- Na$_2$ZnSiSe$_4$ [I$\bar{4}$], at 6 GPa: PBEsol average electron effective mass 0.20 m0
- SrPb$_2$Te$_3$ [P$\bar{3}$m1], in the SrSn$_2$Te$_3$ lattice: r2SCAN average electron effective mass 0.20 m0
- zinc metagermanate ilmenite, sheared by +0.75% between the [0001] and [1$\bar{1}$00] axes: PBEsol average electron effective mass 0.23 m0
- C$_4$Cl$_6$Ge$_2$O$_4$Ru [P2$_1$/c], at 2 GPa: rVV10 average electron effective mass 3.33 m0
- C$_{10}$H$_8$Br$_2$I$_2$N$_2$Pd [P$\bar{1}$]: HISS+SOC (remark: doubtful) average electron effective mass 2.45 m0
- CaLi$_4$P$_2$ [R$\bar{3}$m]: PBEsol average electron effective mass 0.42 m0
- ScF$_3$ (scandium fluoride) [P6$_3$/mmc], in the YF$_3$ lattice: PBEsol (remark: doubtful) average electron effective mass 4.09 m0
- CsYS$_2$ [R$\bar{3}$m]: WC average electron effective mass 0.47 m0
- ordered In$_{0.5}$Ga$_{0.5}$N [P$\bar{3}$m1], in the InAlN$_2$ lattice: OFR2 average electron effective mass 0.10 m0
- C4H5BrN2O [P-1], at 2 GPa: HSE06+D3(BJ) (remark: doubtful) average electron effective mass 2.93 m0
- AlO [P41212]: HLE17 average electron effective mass 1.21 m0
- NaLiZrF$_6$ [P312]: r2SCAN (remark: doubtful) average electron effective mass 5.91 m0
- Ca3Bi2 [R-3c], on the lattice of Sr3Bi2: r2SCAN average electron effective mass 0.13 m0
- C$_{20}$H$_{14}$N$_2$ [P$\bar{1}$], at 3 GPa: non-SCC DFTB+LJ (tight binding) (remark: doubtful) average electron effective mass 6.30 m0
- Li$_3$ClI$_2$ [Imm2]: PBEsol+D3(BJ) average electron effective mass 0.38 m0
- ordered W$_{0.25}$Mo$_{0.75}$S$_{1.5}$Se$_{0.5}$ [Imm2], sheared by +3.6% between the [001] and [100] axes: GFN1-xTB (tight binding) (remark: doubtful: it relaxed to a cell whose proportions differ from the given one's by over 8%) average electron effective mass 0.83 m0